HgGeCl6 (space group R-3) by DFT (r2SCAN) → volumetric mass density 4.240 g cm⁻³, mean NN distance 2.364 Å, length of lattice vector a 6.223 Å, lattice constant c 17.02 Å, average Ge-site bond length (6 nearest neighbors) 2.316 Å